DFT results

Calculations on negative charge carriers (e⁻) in ordered ZnTe$_{0.25}$Se$_{0.75}$ (space group P$\bar{4}$3m, no. 215) with PBEsol on HSE06 bands yield a ħω_max of 30 meV.

With r²SCAN, we obtain for O$_6$RuSr$_4$ (space group R$\bar{3}$c, no. 167) an ω$_{max}$ of 581 cm^-1, a DOS-weighted average phonon frequency ω$_{av}$ of 275 cm^-1, a Debye temperature θ$_D$ from the average phonon frequency of 527 K, a maximum phonon gap width Δω$_{max}$ of 0 cm^-1, a zero-point energy of 51.1 meV per atom and a specific heat at constant volume at 298 K of 0.424 J/(g K).

Calculations on As$_2$In$_2$Sr (space group P6$_3$/mmc, no. 194) with r2SCAN+rVV10 yield a first-neighbor distance r(In–As) of 2.71 Å and a first-neighbor distance r(Sr–As) of 3.14 Å.

With r²SCAN, we obtain for Gd$_2$O$_5$Zr (space group Cmcm, no. 63) an α$_a$ (300 K) of 5.6 ppm/K, an axial thermal expansivity (1/b)(db/dT) at 300 K of 2.1 ppm/K and a lattice thermal expansion coefficient (1/c)(dc/dT) at 300 K of 5.1 ppm/K.

Calculations on Br$_3$Fe (space group R$\bar{3}$, no. 148) with r2SCAN+U+rVV10 yield a magnetic moment of 0.00 μB per atom.

With r²SCAN, we obtain for N$_2$YZr (space group R$\bar{3}$m, no. 166) a ΔE$_f$ of -1.97 eV atom⁻¹.

Calculations on orthorhombic perovskite InO$_3$Pr with r²SCAN yield an average on-site IFC (Pr) of 201 N/m, an average on-site IFC (In) of 280 N/m and an average on-site IFC (O) of 157 N/m.

With r²SCAN, we obtain for stannite Cu$_2$HgSe$_4$Sn a first-neighbor distance r(Cu–Se) of 2.42 Å, a first-neighbor distance r(Sn–Se) of 2.59 Å and a first-neighbor distance r(Hg–Se) of 2.68 Å.